Simulation summary

| compound | system | theory | remark | XPS chemical shift ΔE_b of the O 1s level relative to its mean in the defect-free film [eV] |
|---|---|---|---|---|
| amorphous InGaZnO4 of low density (5.24 g/cm³) | O atom (neighbours Ga at 1.84 Å (which has 4 O), Ga at 1.88 Å (4 O), In at 2.24 Å (6 O); 3.07 Å from the defect) at an O vacancy holding one H (charge -1; as H on metal; the missing O was bonded to 1 In and 2 Zn; nearest metals Zn at 1.9 Å, In at 2.4 Å, Zn at 2.8 Å, Ga at 3.2 Å and Ga at 3.4 Å) | r2SCAN ΔSCF | not checked against measurements; a learned potential made the glass; metals trap two of the electrons, and in HSE06 such forms are almost never as stable as charge +1; without the cell's charged background, about 0.2 eV higher per unit of positive charge | 0.34 |